4H-SiC (space group P6₃mc) with 1.56% of the Si atoms replaced by Mn (7.6×10²⁰ cm⁻³), periodically repeated neutral dopants, k site coordinated by 4 C, r2SCAN lattice constants of the pristine host, site symmetry 3m, no SOC by TASK on r²SCAN geometries (remark: not checked against measurements; another form is close in energy, and other methods may prefer it) => calculated mean energy of the majority-spin in-gap impurity band above the valence band maximum 1.28 eV, calculated low-energy edge of the spin-majority impurity band (IB) in the forbidden gap, measured from the VB top 1.00 eV, calculated height of the majority-spin in-gap dopant band top above the VB edge 1.55 eV, proportion of majority-spin in-gap impurity band states occupied by electrons 33 %, proportion of the impurity-induced majority-spin gap states residing on manganese 45 %, combined contribution of the sites adjacent to the Mn dopant to the spin-majority defect band in the gap 28 %
GaP (F-43m) with C on 1.56% of the Ga sites (3.9×10²⁰ cm⁻³), periodic array of neutral dopants, at the undoped r2SCAN lattice, no spin-orbit coupling by TASK on r²SCAN geometries (remark: not checked against measurements) => calculated mean energy of the majority-spin in-gap impurity band above the valence band maximum 1.59 eV, calculated low-energy edge of the spin-majority impurity band (IB) in the forbidden gap, measured from the VB top 1.25 eV, calculated height of the majority-spin in-gap dopant band top above the VB edge 1.69 eV, proportion of majority-spin in-gap impurity band states occupied by electrons 64 %, proportion of the impurity-induced majority-spin gap states residing on carbon 20 %, combined contribution of the sites adjacent to the C dopant to the spin-majority defect band in the gap 35 %